First-principles data

indium nitride (InN), under biaxial strain of +1.5% in the (0001) plane by SevenNet-l3i5 (machine-learned potential) → energy relative to the unstrained structure 5.093 meV atom⁻¹, average of the two in-plane principal stresses (tension taken as positive) 3.307 GPa
HfZrBr<sub>4</sub>Cl<sub>4</sub> in P2, +3% [100] uniaxial strain, lateral dimensions fixed by PBE+D3(BJ) → energy relative to the unstrained structure 2.475 meV atom⁻¹, stress along the uniaxial loading direction (positive for tension) 0.954 GPa
MoPAs in Cm, +0.8% [100] uniaxial strain by SevenNet-0 (machine-learned potential) → energy relative to the unstrained structure 0.381 meV atom⁻¹, stress along the uniaxial loading direction (positive for tension) 0.942 GPa
FePtPdNi in Pmmm, -2% uniaxial strain along [001] by EAM (force field) → energy relative to the unstrained structure 1.428 meV atom⁻¹, stress along the uniaxial loading direction (positive for tension) -1.710 GPa
bcc iron, +1.5% [110] uniaxial strain by DFT (PBEsol) (remark: doubtful) → energy relative to the unstrained structure 1.704 meV atom⁻¹
barium hexaboride (BaB<sub>6</sub>) in Pm-3m, under biaxial strain of +3% in the (111) plane by PET-OMat-S (machine-learned potential) → energy relative to the unstrained structure 17.97 meV atom⁻¹, average of the two in-plane principal stresses (tension taken as positive) 8.499 GPa
MnFe<sub>2</sub>Ni<sub>9</sub> in Cmmm, under biaxial strain of -1.5% in the (001) plane by MEAM (force field) → energy relative to the unstrained structure 4.113 meV atom⁻¹, average of the two in-plane principal stresses (tension taken as positive) -3.980 GPa
WMoS<sub>2</sub>Se<sub>2</sub> in P-6m2, +0.5% [1-100] uniaxial strain by r²SCAN+D3(BJ) → energy relative to the unstrained structure 0.279 meV atom⁻¹, stress along the uniaxial loading direction (positive for tension) 1.022 GPa
wurtzite indium phosphide, +1.5% [0001] uniaxial strain by Vashishta (force field) → energy relative to the unstrained structure 1.939 meV atom⁻¹, stress along the uniaxial loading direction (positive for tension) 1.618 GPa
BaCaTi<sub>2</sub>O<sub>6</sub> in P4/mmm, under biaxial strain of -2.4% in the (110) plane by PET-OMat-S (machine-learned potential) → energy relative to the unstrained structure 16.30 meV atom⁻¹, average of the two in-plane principal stresses (tension taken as positive) -9.120 GPa
Ba2SrTi3O9 in Pm, -2.4% biaxial strain in the (001) plane by MACE-MPA-0+D3(BJ) (machine-learned potential) → energy relative to the unstrained structure 10.71 meV atom⁻¹, average of the two in-plane principal stresses (tension taken as positive) -5.986 GPa
GeSi<sub>2</sub> in C2/m, under biaxial strain of +1.5% in the (001) plane by PET-MAD-S 1.6 (machine-learned potential) → energy relative to the unstrained structure 4.390 meV atom⁻¹, average of the two in-plane principal stresses (tension taken as positive) 2.236 GPa